Formula; Case; Method; Remark; O 1s binding energy shift in the initial-state approximation, relative to the O mean in the pristine film [eV]; Change in the atom's initial-state O 1s binding energy on introducing the defect [eV]
InGaZnO₄ (amorphous); "O atom (bonded to 2 In and 2 Zn; 3.95 Å from the defect) at interstitial H (charge -1; as a hydroxyl; nearest metals Zn at 2.3 Å, Ga at 2.3 Å, In at 2.6 Å, Ga at 2.7 Å and Ga at 3.2 Å)"; r²SCAN; "not checked against measurements; a learned potential made the glass; it may ionize in a larger cell; metals trap two of the electrons, and in HSE06 such forms are almost never as stable as charge +1; includes a lasting rearrangement of the glass; without the cell's charged background, about 0.2 eV higher per unit of positive charge; with the core hole its sign may differ"; -0.33; -0.23
amorphous phase of In-Ga-Zn-O with 2:1:1 cation stoichiometry; "O atom (bonded to 2 In and 2 Zn; 3.64 Å from the defect) at an O vacancy holding one H (charge +1; as H on metal; the missing O was bonded to 4 In; nearest metals In at 2.0 Å, In at 2.3 Å, In at 2.5 Å, In at 2.7 Å and In at 3.6 Å)"; r²SCAN; "not checked against measurements; a learned potential made the glass; without the cell's charged background, about 0.2 eV higher per unit of positive charge; with the core hole its sign may differ"; 0.26; 0.06
amorphous Ga-Zn oxide (Ga:Zn = 1:1); "O atom (neighbours Ga at 1.88 Å (which has 4 O), Ga at 1.92 Å (4 O), Ga at 1.98 Å (4 O); 1.92 Å from the defect) at an O vacancy (charge +2; the missing O was bonded to 2 Ga and 2 Zn; nearest metals Ga at 1.8 Å, Ga at 2.4 Å, Zn at 2.5 Å, Zn at 2.8 Å and Zn at 2.8 Å)"; r²SCAN; "not checked against measurements; a learned potential made the glass; includes a lasting rearrangement of the glass; without the cell's charged background, about 0.2 eV higher per unit of positive charge; with the core hole its sign may differ"; 1.02; 1.02
non-crystalline In-Zn oxide of metal composition In:Zn = 1:1; "O atom (bonded to 1 In and 2 Zn; to 2 In and 3 Zn without the defect; 1.60 Å from the defect) at interstitial H (charge -1; as a hydroxyl; nearest metals Zn at 2.3 Å, In at 2.5 Å, In at 2.6 Å, In at 2.8 Å and In at 2.8 Å)"; r²SCAN; "not checked against measurements; a learned potential made the glass; metals trap two of the electrons, and in HSE06 such forms are almost never as stable as charge +1; includes a lasting rearrangement of the glass; without the cell's charged background, about 0.2 eV higher per unit of positive charge; with the core hole its sign may differ"; -0.32; -0.42